Calculated properties

Formula; Space group; System; Method; Remark; Result
AlN; P6_3mc, no. 186; cleavage along a (10-10) plane doped with Ga at Al sites, hexagonal wurtzite, gallium sheet concentration 1.62 atoms per nm² or 1 for every 4 primitive 2D cells, uncharged cell, split between atomic planes spaced 1.79 Å, each surface exposing both Al and N; DFT (r2SCAN); not checked against measurements; "change in rigid work of separation per Ga atom relative to the pure crystal -0.45 eV; ideal cleavage strength (rigid separation) 44.1 GPa; relative change in maximum cleavage stress compared with the pristine crystal -1.0 %"
Cu; Fm-3m, no. 225; cleavage along a (111) plane doped with Ga at Cu sites, 4.52 Ga atoms/nm² (1 per 4 primitive surface cells), charge-neutral supercell, cleaved between atomic layers 2.06 Å apart; PBEsol on rescaled r2SCAN geometries; not checked against measurements; "change in rigid work of separation per Ga atom relative to the pure crystal -0.49 eV; rigid-block cohesive strength estimated at the separation of maximum traction in r2SCAN 21.5 GPa; relative shift of the maximum traction from the pure-crystal value, estimated at the opening of maximum traction in r2SCAN -9.4 %"